Relaxed structures from a DFT study of interstitial Au at the 90° Shockley partial in Si (Fd-3m)

They can include metastable forms and reference structures, such as a clean host or a free molecule. Learned potentials proposed many of the starting structures, and made any amorphous part.

The defect in the dipole's cell (AuSi576, charge -1), relaxed in r2SCAN:
577
Lattice="18.8433 -18.9121 -0.0004 21.0148 18.9121 -0.0003 0 0 15.3992" pbc="T T T"
Si 16.458 -12.993 0.032
Si 23.086 -12.994 0.043
Si 18.672 -12.206 0.032
Si 25.257 -12.159 0.043
Si 11.926 -9.858 0.025
Si 18.635 -9.846 -0.002
Si 25.223 -9.827 0.001
Si 7.475 -6.666 0.042
Si 9.704 -5.795 0.041
Si 30.712 5.786 0.041
Si 32.946 6.655 0.038
Si 26.254 9.048 0.007
Si 28.495 9.846 0.024
Si 15.164 12.177 0.025
Si 21.753 12.209 0.024
Si 17.34 13.004 0.025
Si 23.97 12.994 0.037
Si 21.015 -16.155 0.08
Si 16.559 -15.353 0.061
Si 9.696 -3.379 0.063
Si 31.762 -2.874 0.119
Si 5.072 -2.752 0.092
Si 37.958 -0.393 0.116
Si 2.495 0.4 0.143
Si 35.7 0.4 0.135
Si 35.361 2.757 0.068
Si 8.652 2.899 0.128
Si 30.724 3.372 0.056
Si 4.346 3.565 0.092
Si 17.244 15.356 0.059
Si 23.875 15.354 0.07
Si 19.423 16.159 0.067
Si 4.75 -0.395 0.232
Si 9.102 0.621 0.525
Si 31.331 -0.599 0.569
Si 11.362 0.632 1.427
Si 29.084 -0.606 1.558
Si 15.727 -0.396 1.708
Si 13.141 -3.476 1.828
Si 28.645 -2.892 1.842
Si 15.438 -2.742 1.831
Si 22.405 -0.388 1.817
Si 17.982 0.399 1.784
Si 24.674 0.396 1.803
Si 18.273 2.749 1.834
Si 11.777 2.913 1.79
Si 13.989 3.601 1.814
Si 15.294 -9.841 1.924
Si 21.948 -9.843 1.925
Si 28.521 -9.792 1.884
Si 17.525 -9.056 1.918
Si 24.143 -9.035 1.921
Si 30.735 -6.776 1.892
Si 17.554 -6.693 1.883
Si 24.162 -6.691 1.89
Si 13.079 -5.858 1.879
Si 19.785 -5.902 1.884
Si 26.367 -5.919 1.876
Si 26.428 -3.581 1.854
Si 19.887 -3.542 1.854
Si 22.121 -2.737 1.86
Si 24.97 2.744 1.862
Si 27.277 3.468 1.876
Si 20.51 3.551 1.854
Si 14.052 5.94 1.855
Si 20.625 5.91 1.88
Si 27.338 5.851 1.905
Si 16.257 6.708 1.873
Si 22.86 6.698 1.893
Si 9.688 6.804 1.872
Si 16.28 9.051 1.907
Si 22.896 9.06 1.919
Si 11.903 9.819 1.886
Si 25.129 9.841 1.933
Si 18.477 9.854 1.914
Si 18.443 12.207 1.943
Si 17.71 -16.142 1.989
Si 19.905 -15.349 1.998
Si 13.098 -13.018 1.965
Si 19.794 -12.993 1.961
Si 15.324 -12.211 1.953
Si 21.99 -12.197 1.962
Si 10.813 -9.031 1.952
Si 10.824 -6.627 1.956
Si 32.919 -5.977 1.96
Si 6.319 -5.891 1.97
Si 32.861 -3.648 2.015
Si 6.249 -3.519 2.005
Si 34.998 -2.764 1.995
Si 8.469 -2.653 2.021
Si 39.062 0.412 2.022
Si 31.977 2.646 2.004
Si 5.447 2.768 2.026
Si 34.192 3.523 1.989
Si 7.573 3.663 2.04
Si 7.511 5.995 1.974
Si 29.594 6.628 1.953
Si 29.607 9.031 1.953
Si 25.108 12.212 1.958
Si 20.643 12.999 1.954
Si 20.544 15.354 1.984
Si 22.742 16.148 2
Si 1.445 -0.401 2.061
Si 34.687 -0.409 2.101
Si 5.824 0.421 2.181
Si 8.098 -0.314 2.377
Si 32.431 0.319 2.369
Si 12.366 -0.304 3.426
Si 28.148 0.27 3.633
Si 14.655 0.408 3.605
Si 12.019 -2.648 3.743
Si 19.065 -0.398 3.712
Si 25.803 -0.396 3.693
Si 21.319 0.407 3.731
Si 14.991 2.752 3.732
Si 10.774 3.76 3.741
Si 18.643 -9.839 3.847
Si 14.169 -9.05 3.844
Si 20.856 -9.045 3.845
Si 27.427 -9.034 3.811
Si 14.193 -6.669 3.808
Si 20.884 -6.687 3.812
Si 27.431 -6.711 3.804
Si 29.649 -6.016 3.807
Si 16.446 -5.903 3.802
Si 23.098 -5.882 3.811
Si 29.657 -3.703 3.797
Si 16.541 -3.54 3.762
Si 23.203 -3.526 3.782
Si 18.799 -2.75 3.771
Si 25.428 -2.733 3.775
Si 28.413 2.637 3.791
Si 21.601 2.758 3.774
Si 17.211 3.546 3.761
Si 23.865 3.544 3.786
Si 17.318 5.904 3.798
Si 23.967 5.907 3.814
Si 10.78 6.065 3.784
Si 12.998 6.746 3.785
Si 19.535 6.7 3.807
Si 26.224 6.668 3.829
Si 13 9.067 3.809
Si 19.57 9.056 3.836
Si 15.2 9.837 3.838
Si 21.786 9.846 3.848
Si 21.025 -16.15 3.929
Si 16.58 -15.343 3.91
Si 16.47 -12.984 3.881
Si 23.092 -12.987 3.893
Si 18.683 -12.198 3.881
Si 25.262 -12.15 3.892
Si 11.931 -9.853 3.875
Si 25.231 -9.816 3.85
Si 7.471 -6.657 3.893
Si 9.703 -5.792 3.892
Si 9.693 -3.376 3.914
Si 31.802 -2.854 3.946
Si 5.077 -2.753 3.942
Si 35.387 2.765 3.917
Si 30.741 3.385 3.888
Si 4.354 3.572 3.941
Si 30.724 5.798 3.881
Si 32.957 6.661 3.888
Si 26.253 9.05 3.855
Si 28.49 9.859 3.875
Si 15.172 12.168 3.877
Si 21.758 12.204 3.874
Si 17.349 12.996 3.874
Si 23.974 12.992 3.888
Si 17.258 15.346 3.909
Si 23.881 15.351 3.92
Si 19.437 16.155 3.915
Si 38.033 -0.391 3.954
Si 2.529 0.407 3.988
Si 35.808 0.419 3.961
Si 8.648 2.898 3.978
Si 4.771 -0.394 4.08
Si 31.468 -0.561 4.38
Si 9.09 0.619 4.377
Si 11.355 0.63 5.28
Si 29.223 -0.569 5.578
Si 15.731 -0.396 5.553
Si 22.407 -0.387 5.644
Si 17.988 0.398 5.625
Si 24.672 0.396 5.614
Si 11.774 2.912 5.641
Si 28.521 -9.79 5.732
Si 30.736 -6.769 5.739
Si 17.557 -6.69 5.731
Si 24.171 -6.681 5.739
Si 13.08 -5.856 5.728
Si 19.788 -5.899 5.73
Si 26.376 -5.9 5.726
Si 26.45 -3.556 5.708
Si 13.141 -3.476 5.677
Si 19.892 -3.54 5.697
Si 28.671 -2.856 5.718
Si 15.438 -2.742 5.679
Si 22.127 -2.736 5.699
Si 18.277 2.747 5.681
Si 24.971 2.742 5.704
Si 27.276 3.465 5.717
Si 13.987 3.601 5.664
Si 20.514 3.55 5.699
Si 27.338 5.85 5.748
Si 14.051 5.94 5.706
Si 20.626 5.909 5.73
Si 16.254 6.715 5.729
Si 22.861 6.696 5.742
Si 9.688 6.805 5.72
Si 11.903 9.825 5.732
Si 17.724 -16.138 5.84
Si 19.914 -15.344 5.848
Si 13.114 -13.01 5.815
Si 19.799 -12.988 5.812
Si 15.335 -12.201 5.802
Si 21.994 -12.192 5.812
Si 15.3 -9.834 5.772
Si 21.953 -9.837 5.774
Si 17.529 -9.051 5.767
Si 10.813 -9.029 5.8
Si 24.148 -9.027 5.771
Si 10.824 -6.625 5.805
Si 32.925 -5.976 5.805
Si 6.318 -5.891 5.826
Si 35.01 -2.763 5.836
Si 31.984 2.713 5.835
Si 34.214 3.535 5.842
Si 7.511 5.995 5.823
Si 29.592 6.637 5.79
Si 29.605 9.036 5.797
Si 16.275 9.062 5.767
Si 22.897 9.059 5.771
Si 18.478 9.85 5.765
Si 25.13 9.841 5.784
Si 18.447 12.2 5.794
Si 25.107 12.212 5.812
Si 20.648 12.993 5.803
Si 20.554 15.345 5.832
Si 22.749 16.147 5.849
Si 32.867 -3.649 5.853
Si 6.247 -3.518 5.86
Si 8.466 -2.652 5.875
Si 1.484 -0.399 5.903
Si 34.827 -0.394 5.908
Si 39.125 0.423 5.856
Si 5.444 2.768 5.879
Si 7.571 3.663 5.891
Si 5.814 0.42 6.044
Si 8.091 -0.313 6.236
Si 32.616 0.439 6.171
Si 12.368 -0.306 7.274
Si 27.988 0.299 7.455
Si 14.659 0.406 7.453
Si 16.542 -3.541 7.61
Si 23.19 -3.531 7.629
Si 18.8 -2.752 7.616
Si 25.408 -2.736 7.624
Si 12.02 -2.649 7.593
Si 31.076 -0.633 7.641
Si 19.064 -0.4 7.554
Si 25.7 -0.387 7.551
Si 21.316 0.406 7.567
Si 28.382 2.649 7.65
Si 14.992 2.75 7.58
Si 21.6 2.756 7.621
Si 17.213 3.543 7.609
Si 23.864 3.54 7.631
Si 10.774 3.763 7.591
Si 17.32 5.901 7.646
Si 10.781 6.069 7.633
Si 12.998 6.751 7.635
Si 16.471 -12.987 7.73
Si 23.086 -12.993 7.744
Si 18.681 -12.199 7.732
Si 25.257 -12.158 7.742
Si 11.93 -9.854 7.723
Si 18.641 -9.84 7.697
Si 25.223 -9.826 7.7
Si 14.168 -9.05 7.693
Si 20.854 -9.047 7.694
Si 27.417 -9.047 7.659
Si 7.474 -6.664 7.746
Si 14.193 -6.67 7.657
Si 20.879 -6.69 7.66
Si 27.412 -6.729 7.653
Si 29.63 -6.054 7.661
Si 16.446 -5.903 7.65
Si 23.091 -5.886 7.659
Si 9.703 -5.794 7.743
Si 29.638 -3.754 7.651
Si 30.716 3.417 7.715
Si 30.713 5.815 7.719
Si 23.969 5.903 7.663
Si 19.536 6.7 7.658
Si 26.226 6.663 7.678
Si 32.956 6.662 7.734
Si 26.255 9.046 7.705
Si 13 9.073 7.658
Si 19.569 9.058 7.69
Si 21.786 9.847 7.7
Si 28.494 9.848 7.729
Si 15.192 9.863 7.698
Si 15.159 12.204 7.746
Si 21.755 12.207 7.731
Si 17.351 12.993 7.722
Si 23.971 12.994 7.741
Si 17.263 15.338 7.748
Si 21.016 -16.154 7.786
Si 16.572 -15.347 7.754
Si 9.694 -3.377 7.764
Si 31.762 -2.868 7.759
Si 5.072 -2.751 7.798
Si 38.125 -0.405 7.781
Si 35.94 0.41 7.798
Si 35.381 2.738 7.776
Si 8.65 2.899 7.829
Si 4.347 3.566 7.794
Si 23.877 15.355 7.776
Si 19.449 16.143 7.761
Si 4.751 -0.394 7.947
Si 2.498 0.401 7.868
Si 9.095 0.62 8.228
Si 32.963 0.661 8.636
Si 11.359 0.631 9.129
Si 28.817 -0.624 9.435
Si 15.735 -0.397 9.402
Si 13.143 -3.478 9.527
Si 19.883 -3.544 9.547
Si 15.441 -2.743 9.529
Si 22.114 -2.74 9.548
Si 22.361 -0.387 9.501
Si 17.993 0.395 9.474
Si 24.604 0.402 9.478
Si 18.278 2.745 9.53
Si 11.776 2.913 9.489
Si 20.514 3.548 9.548
Si 13.989 3.601 9.513
Si 15.327 -12.207 9.648
Si 21.94 -9.852 9.625
Si 15.296 -9.839 9.621
Si 28.521 -9.788 9.581
Si 17.525 -9.055 9.616
Si 24.133 -9.047 9.621
Si 30.736 -6.771 9.59
Si 17.552 -6.694 9.581
Si 24.143 -6.707 9.59
Si 13.08 -5.859 9.579
Si 19.782 -5.903 9.58
Si 26.343 -5.94 9.576
Si 26.391 -3.609 9.558
Si 28.598 -2.933 9.562
Si 34.79 -0.432 9.632
Si 24.952 2.742 9.56
Si 31.966 2.658 9.605
Si 27.258 3.468 9.575
Si 27.334 5.849 9.604
Si 14.052 5.94 9.553
Si 20.627 5.907 9.579
Si 16.256 6.713 9.575
Si 22.862 6.695 9.591
Si 9.689 6.807 9.57
Si 16.275 9.059 9.611
Si 22.897 9.058 9.621
Si 11.906 9.823 9.584
Si 25.13 9.84 9.632
Si 18.475 9.856 9.618
Si 17.701 -16.147 9.69
Si 19.897 -15.354 9.703
Si 13.102 -13.01 9.666
Si 19.788 -12.999 9.664
Si 21.984 -12.204 9.663
Si 10.811 -9.036 9.651
Si 10.824 -6.63 9.655
Si 6.319 -5.893 9.676
Si 32.894 -5.896 9.664
Si 6.248 -3.52 9.711
Si 32.811 -3.538 9.735
Si 34.998 -2.777 9.664
Si 8.468 -2.653 9.725
Si 5.445 2.768 9.73
Si 34.189 3.533 9.68
Si 7.572 3.663 9.741
Si 7.511 5.995 9.673
Si 29.596 6.611 9.655
Si 29.608 9.018 9.655
Si 18.439 12.21 9.651
Si 25.108 12.211 9.661
Si 20.641 12.998 9.661
Si 20.541 15.353 9.695
Si 22.738 16.148 9.708
Si 1.435 -0.402 9.793
Si 39.047 0.407 9.766
Si 5.818 0.42 9.896
Au 31.05 0.143 10.004
Si 8.094 -0.313 10.085
Si 12.372 -0.305 11.124
Si 14.664 0.406 11.303
Si 12.022 -2.649 11.443
Si 19.056 -0.401 11.413
Si 25.585 -0.412 11.425
Si 27.822 0.286 11.352
Si 21.302 0.407 11.434
Si 14.994 2.751 11.43
Si 10.775 3.762 11.44
Si 18.63 -9.851 11.547
Si 25.222 -9.827 11.55
Si 14.162 -9.06 11.543
Si 20.843 -9.059 11.545
Si 27.418 -9.049 11.51
Si 14.19 -6.677 11.508
Si 20.865 -6.701 11.512
Si 27.413 -6.731 11.502
Si 29.632 -6.046 11.506
Si 16.443 -5.908 11.501
Si 23.075 -5.902 11.511
Si 29.621 -3.743 11.505
Si 16.54 -3.544 11.461
Si 23.162 -3.548 11.482
Si 18.798 -2.755 11.469
Si 25.374 -2.765 11.478
Si 28.349 2.616 11.501
Si 21.594 2.757 11.475
Si 17.215 3.542 11.458
Si 23.855 3.544 11.486
Si 17.32 5.9 11.494
Si 23.966 5.906 11.515
Si 10.781 6.068 11.482
Si 12.999 6.746 11.484
Si 19.537 6.698 11.507
Si 26.222 6.67 11.528
Si 13 9.066 11.507
Si 19.569 9.057 11.538
Si 21.786 9.846 11.549
Si 15.189 9.86 11.533
Si 21.015 -16.155 11.635
Si 16.551 -15.36 11.608
Si 16.453 -12.998 11.58
Si 23.085 -12.995 11.594
Si 18.667 -12.211 11.582
Si 25.257 -12.16 11.592
Si 11.922 -9.866 11.574
Si 7.475 -6.665 11.595
Si 9.704 -5.795 11.592
Si 9.696 -3.378 11.613
Si 5.072 -2.753 11.647
Si 35.343 2.765 11.616
Si 30.714 3.284 11.571
Si 4.346 3.566 11.644
Si 30.716 5.736 11.576
Si 32.938 6.644 11.585
Si 26.253 9.05 11.555
Si 28.494 9.847 11.578
Si 15.149 12.201 11.57
Si 21.755 12.206 11.58
Si 17.331 13.01 11.576
Si 23.972 12.992 11.59
Si 17.231 15.363 11.611
Si 23.877 15.352 11.625
Si 19.411 16.164 11.615
Si 31.719 -2.795 11.702
Si 37.897 -0.393 11.66
Si 2.506 0.402 11.718
Si 35.603 0.404 11.674
Si 8.651 2.898 11.678
Si 4.757 -0.395 11.797
Si 9.098 0.62 12.076
Si 31.056 -0.574 12.256
Si 11.362 0.631 12.977
Si 28.883 -0.668 13.181
Si 15.734 -0.397 13.256
Si 17.991 0.395 13.332
Si 11.777 2.914 13.339
Si 28.518 -9.795 13.431
Si 30.73 -6.785 13.435
Si 17.548 -6.698 13.433
Si 24.137 -6.717 13.44
Si 26.337 -5.957 13.427
Si 13.079 -5.861 13.428
Si 19.778 -5.907 13.433
Si 26.365 -3.631 13.41
Si 13.143 -3.479 13.376
Si 19.878 -3.547 13.403
Si 28.563 -2.956 13.41
Si 15.44 -2.744 13.38
Si 22.108 -2.743 13.407
Si 22.346 -0.389 13.374
Si 24.581 0.406 13.365
Si 18.277 2.745 13.383
Si 24.945 2.746 13.415
Si 20.513 3.548 13.403
Si 27.25 3.478 13.42
Si 13.99 3.601 13.363
Si 14.052 5.94 13.404
Si 20.627 5.907 13.43
Si 16.255 6.715 13.42
Si 22.861 6.696 13.444
Si 9.687 6.802 13.42
Si 11.902 9.813 13.432
Si 17.694 -16.148 13.539
Si 19.892 -15.357 13.549
Si 13.087 -13.023 13.513
Si 19.784 -13.002 13.512
Si 15.315 -12.217 13.502
Si 21.98 -12.208 13.512
Si 21.936 -9.857 13.474
Si 15.289 -9.846 13.473
Si 17.519 -9.061 13.468
Si 24.129 -9.054 13.471
Si 10.81 -9.037 13.5
Si 10.824 -6.631 13.505
Si 32.904 -5.963 13.511
Si 6.32 -5.893 13.523
Si 34.97 -2.756 13.547
Si 34.169 3.519 13.54
Si 27.331 5.854 13.452
Si 7.51 5.993 13.523
Si 29.599 6.601 13.493
Si 29.609 9.012 13.499
Si 16.274 9.061 13.452
Si 22.897 9.058 13.471
Si 25.13 9.84 13.484
Si 18.474 9.858 13.464
Si 18.436 12.212 13.494
Si 25.108 12.211 13.511
Si 20.636 13.003 13.503
Si 20.533 15.36 13.534
Si 32.833 -3.629 13.569
Si 6.25 -3.52 13.558
Si 8.469 -2.653 13.573
Si 1.407 -0.404 13.613
Si 39.004 0.402 13.577
Si 31.947 2.653 13.558
Si 5.446 2.767 13.578
Si 7.572 3.662 13.59
Si 22.733 16.148 13.55
Si 34.566 -0.414 13.655
Si 5.825 0.421 13.742
Si 8.099 -0.314 13.934
Si 32.287 0.33 13.96
Si 12.371 -0.306 14.973
Si 27.976 0.303 15.14
Si 25.697 -0.403 15.245
Si 14.66 0.406 15.153
Si 29.632 -3.752 15.336
Si 16.539 -3.543 15.314
Si 23.176 -3.537 15.337
Si 18.797 -2.753 15.324
Si 25.393 -2.751 15.329
Si 12.021 -2.649 15.292
Si 19.055 -0.4 15.274
Si 21.303 0.407 15.304
Si 28.38 2.649 15.334
Si 14.992 2.751 15.28
Si 21.594 2.757 15.33
Si 17.212 3.544 15.308
Si 23.857 3.544 15.344
Si 10.776 3.762 15.29
Si 17.319 5.902 15.342
Si 10.781 6.068 15.333
Si 12.998 6.747 15.335
Si 14.164 -9.055 15.394
Si 20.848 -9.053 15.395
Si 27.42 -9.05 15.361
Si 14.191 -6.674 15.359
Si 20.873 -6.695 15.363
Si 27.417 -6.731 15.353
Si 29.638 -6.054 15.355
Si 16.443 -5.906 15.353
Si 23.086 -5.893 15.362
Si 23.966 5.906 15.367
Si 19.535 6.7 15.356
Si 26.224 6.667 15.381
Si 12.999 9.068 15.359
Si 19.568 9.059 15.385
Si 15.196 9.844 15.386
Si 21.784 9.849 15.396
